Calculated properties

Compound & Symmetry & System & Method & Result \\
\hline
CePt4In & F-43m & +2% biaxial strain in the (001) plane, other dimensions held & r2SCAN & mean nearest-neighbor separation 2.862 Å; smallest first-neighbour distance of cerium 3.175 Å; distance from Ce to its farthest first-shell neighbor 3.344 Å \\
AgNa2VSe4 & I-42m & with the lattice vectors of KNa2VSe4 & r2SCAN & hole effective mass mh* harmonically averaged over directions 0.840 m0 \\
RhPS & Pmn2_1 & - & PBEsol & aggregate shear-wave velocity VS 3.994 km/s; elastic-constant Debye temperature TD 534.5 K \\
TaW2Ti4Mo2 & C2/m & - & MACE-MPA-0 (machine-learned potential) & formation energy from the elements -0.06 eV atom⁻¹ \\